SrWON2 [Cc] by HSE06 with spin-orbit coupling → E$_{g}$^dir − E$_{g}$ (HSE06+SOC) 0.08 eV
Sr3W2O3N4 [Fmm2] by HSE06 with spin-orbit coupling → E$_{g}$^dir − E$_{g}$ (HSE06+SOC) 1.12 eV
PbBi(OH)Te$_{2}$·2H$_{2}$O [Cm] by HSE06 with spin-orbit coupling → E$_{g}$^dir − E$_{g}$ (HSE06+SOC) 0.12 eV, valley splitting energy at the top of the valence band with the HSE06 hybrid functional 0.000 meV, Rashba contribution to the spin texture at the conduction band edge (HSE06) 98 %
I$_{7}$La$_{3}$Te [P3m1] by HSE06 with spin-orbit coupling → E$_{g}$^dir − E$_{g}$ (HSE06+SOC) 0.01 eV, overall uniaxial spin fraction at the valence band maximum in HSE06 50 %, valley splitting energy at the top of the valence band with the HSE06 hybrid functional 0.000 meV